Simulation summary

formula, symmetry, system, method, remark, result
rhombohedral LaBaTe₂, #166, -, r2SCAN, -, density of states within about 0.2 eV of the Fermi level 0.515 states/eV per atom; mean Fermi velocity 5.177 10⁵ m/s
MgNi2Al, P4/mmm, on the lattice of MgPt2Al, mBEEF, -, density of states within about 0.2 eV of the Fermi level 0.519 states/eV per atom; mean Fermi velocity 4.521 10⁵ m/s
HfTi2Te6, P-31m, -, HSE06+D3(BJ), -, density of states within about 0.2 eV of the Fermi level 0.284 states/eV per atom; shear modulus (Hill average) 31.93 GPa; Young's modulus (Hill average) 75.91 GPa; elastic constant C11 92.31 GPa; elastic constant C12 18.24 GPa; elastic constant C13 18.93 GPa
rhombohedral AuCuLaMg, #160, -, WC, -, density of states within about 0.2 eV of the Fermi level 0.665 states/eV per atom; mean Fermi velocity 4.917 10⁵ m/s
monoclinic MoWTaTi, #6, -, r2SCAN, -, "density of states within about 0.2 eV of the Fermi level 0.954 states/eV per atom; mean Fermi velocity 4.124 10⁵ m/s; Drude plasma energy (mean over directions) 6.009 eV; resistivity times mean free path, ρλ (mean over directions) 7.125 10⁻¹⁶ Ω m²"
W3MoRu2, Cmmm, -, PBEsol, -, density of states within about 0.2 eV of the Fermi level 0.782 states/eV per atom
hexagonal CuPtW, #187, -, r²SCAN+SOC, -, density of states within about 0.2 eV of the Fermi level 0.395 states/eV per atom; mean Fermi velocity 5.692 10⁵ m/s
tetragonal Nb₂TiCN₂, #139, -, r²SCAN-L, -, density of states within about 0.2 eV of the Fermi level 0.360 states/eV per atom
hexagonal BP, #187, -, HSE03, -, density of states within about 0.2 eV of the Fermi level 0.260 states/eV per atom; mean Fermi velocity 17.20 10⁵ m/s
orthorhombic Ni₅As, #65, -, rev-vdW-DF2, -, density of states within about 0.2 eV of the Fermi level 1.319 states/eV per atom; spin polarisation near the Fermi level -13.04 %; largest spin moment on one atom 0.081 μB
monoclinic CoTe₅, #10, at a pressure of 3 GPa, PBEsol+SOC, -, density of states within about 0.2 eV of the Fermi level 0.562 states/eV per atom
3R-NbSe₂, -, -0.5% (0001) biaxial strain, r²SCAN+D3(BJ), -, "density of states within about 0.2 eV of the Fermi level 0.898 states/eV per atom; mean Fermi velocity 2.394 10⁵ m/s; energy relative to the unstrained cell 0.626 meV/atom; mean in-plane stress, positive in tension -1.028 GPa"
InGa3N3As, P3m1, on the lattice of InAl3N3As, r2SCAN, -, density of states within about 0.2 eV of the Fermi level 0.098 states/eV per atom
tetragonal TiScP₂, #141, -, HSE06, -, density of states within about 0.2 eV of the Fermi level 0.375 states/eV per atom
orthorhombic V₂ZrTaN₄, #25, -, r²SCAN+SOC, -, density of states within about 0.2 eV of the Fermi level 0.528 states/eV per atom
CrB4, Immm, "+1.6% uniaxial strain along [100], other dimensions held", MVS, -, density of states within about 0.2 eV of the Fermi level 0.122 states/eV per atom
monoclinic Hg₂OS, #8, using the Cd₂OS cell parameters, r2SCAN, -, density of states within about 0.2 eV of the Fermi level 0.045 states/eV per atom
cubic HfScBa₂O₆, #225, -, OFR2, -, density of states within about 0.2 eV of the Fermi level 0.704 states/eV per atom
rhombohedral AlMnO₃, #148, -, SOGGA, not the ground state, density of states within about 0.2 eV of the Fermi level 0.578 states/eV per atom; spin polarisation near the Fermi level 99.84 %; largest spin moment on one atom 3.655 μB
tetragonal PtRh, #129, -, r2SCAN, -, density of states within about 0.2 eV of the Fermi level 1.579 states/eV per atom; mean Fermi velocity 3.558 10⁵ m/s; shear modulus (Hill average) 109.1 GPa; Young's modulus (Hill average) 289.2 GPa; elastic constant C11 449.7 GPa; elastic constant C12 171.5 GPa
orthorhombic InNi₂Y₂, #71, -, r²SCAN+rVV10, -, density of states within about 0.2 eV of the Fermi level 0.671 states/eV per atom
hcp Hf, #194, +1% (101̄0) biaxial strain, r2SCAN, -, "density of states within about 0.2 eV of the Fermi level 0.683 states/eV per atom; mean Fermi velocity 4.492 10⁵ m/s; Drude plasma energy (mean over directions) 4.196 eV; resistivity times mean free path, ρλ (mean over directions) 14.43 10⁻¹⁶ Ω m²; energy relative to the unstrained cell 2.919 meV/atom; mean in-plane stress, positive in tension 1.993 GPa"
orthorhombic OsB2, Pmmn, -2% biaxial strain in the (001) plane, WC, -, density of states within about 0.2 eV of the Fermi level 0.195 states/eV per atom
hexagonal CoRhTa, #194, -, MS-PBEl, -, density of states within about 0.2 eV of the Fermi level 0.926 states/eV per atom